Calculated properties

According to r²SCAN+rVV10, the etch step (*O)2SiF2 + HF(g) + HF(g) → (*O)SiF3 + *OH + HF(g) (HF breaking the Si-O back bond, with a second HF as the proton's relay; once the site has reacted with 1 HF) on α-quartz SiO2(10-10) with 7.6 vicinal silanols per nm² (1.31 nm² cell) (remark: not checked against measurements) has a co-adsorption energy of both molecules before reaction (negative if bound) of -1.30 eV, a reaction energy (from the separated reactants to the separated products) of -0.03 eV, a reaction energy (from the separated reactants to the separated products, at the best site found) of -0.63 eV and a reaction energy (from the separated reactants to the adsorbed products, before desorption) of -0.39 eV.
According to HSE06-D3(BJ)//r²SCAN+rVV10 with a ωB97M-V cluster correction, the etch step (*N)3Si(NH2) + HF(g) + NH3(g) → (*N)3SiF + NH3(g) + NH3(g) (HF replacing NH2, with NH3 as the proton's relay) on β-Si3N4(10-10) with 4.5 NH2 and 4.5 NH per nm² (1.32 nm² cell) (remark: not checked against measurements; a proton is already shared or passed in the adsorbed state) has a co-adsorption energy of both molecules before reaction (negative if bound) of -1.34 eV.